Simulation summary

According to r2SCAN+rVV10, BeF₅Sb (P-1) has a mass density of 4.06 g cm⁻³, an energy relative to competing phases of 36 meV atom⁻¹ and a cohesive energy of the solid of 4.50 eV per atom. According to r2SCAN, Lu2AgNbO6 (Pnnm) has a mass density of 7.99 g cm⁻³, an energy relative to competing phases of 60 meV atom⁻¹ and a cohesive energy of the solid of 6.49 eV per atom. According to PBE, LaPbPd (P-62m) has a mass density of 9.83 g cm⁻³, a cohesive energy of the solid of 4.39 eV per atom and a N(E_F) of 0.36 per eV per atom. According to r2SCAN, BaH₃NaPd (P6₃/mmc) has a mass density of 4.64 g cm⁻³, an energy relative to competing phases of -8 meV atom⁻¹ and a cohesive energy of the solid of 2.88 eV per atom.